Calculated properties

columbite-type MgV2O6 (Pbcn), interstitial O
functional: HSE06 hybrid DFT
transition level ε(+/2+) measured from the VBM: 1.17 eV
transition level ε(+/2+) measured down from the CBM: 2.40 eV
transition level ε(0/+) measured from the VBM: 1.59 eV
transition level ε(0/+) measured down from the CBM: 1.97 eV

ordered GeSe0.75S0.25 (P-1, no. 2), nitrogen-for-sulfur substitution, growth conditions giving the lowest defect formation energy
functional: r2SCAN+rVV10 with HSE06 band edges
remark: further charges may be stable
formation energy ΔEf with the Fermi level at the center of the bandgap: 1.76 eV

Ba2FeTaO6 (barium iron tantalate) (Fm-3m, no. 225), (111) surface plane, top layer a half layer of Fe, then BaO3, from the bulk band edges
functional: r2SCAN+U
electron affinity (EA): 1.80 eV

ordered Sb2Se0.75S2.25 (P-1, no. 2), fluorine-for-sulfur substitution, on the 2i (0.06, 0.06, 0.38) site
functional: r2SCAN+rVV10 with HSE06 band edges
remark: further charges may be stable
ZPL position for hole capture by a center of charge -1: 1.12 eV
lattice reorganization energy λ (h⁺ capture, initial q = -1): 0.79 eV
mean phonon energy of the q → q + 1 hole-capture transition with q = -1: 11 meV
lower-bound Huang-Rhys factor for capture of a hole by the defect with charge -1: 69.3
classical barrier for nonradiative hole capture in charge state -1: 0.03 eV

Al2Cu2STe3 (C2, no. 5), magnesium-for-copper substitution, growth conditions giving the lowest defect formation energy
functional: r2SCAN+rVV10 with HSE06 band edges
formation energy (charge +1, Fermi level at VBM): 0.17 eV
formation energy (charge -1, Fermi level at VBM): 3.96 eV
formation energy (charge -2, Fermi level at VBM): 6.57 eV

Ba4Nb0.75Ta1.25O9 (P63/m), random alloy
functional: r2SCAN meta-GGA
mean nearest-neighbour Nb–O distance: 2.03 Å
mean nearest-neighbour Ta–O distance: 2.02 Å

BRh6Ti2(111) surface (Fm-3m, no. 225), top layer TiRh3, then B
functional: r2SCAN meta-GGA
surface energy γ: 2.47 J/m²

In3O8P2 (I-43d, no. 220), chlorine-for-oxygen substitution, 48e site, x = 0.04, y = 0.38, z = 0.13, in the growth limit that most favours the defect
functional: r2SCAN with HSE06 band edges
formation energy (charge +1, Fermi level at VBM): -0.60 eV
formation energy (charge -1, Fermi level at VBM): 5.19 eV